DFT results

According to r²SCAN+rVV10, NaPbCl3 (Pnma) has a net magnetic moment μ of 0.0 μB/atom. At the DFT-PBE level, Lu2BiO4I (R-3m) shows a net magnetic moment μ of 0.0 μB/atom. At the DFT (r2SCAN) level, CaAl2O(BO3)2 (R32) shows a net magnetic moment μ of 0.0 μB/atom. According to HSEsol, Rb3SbS3 (P213) has a net magnetic moment μ of 0.0 μB/atom.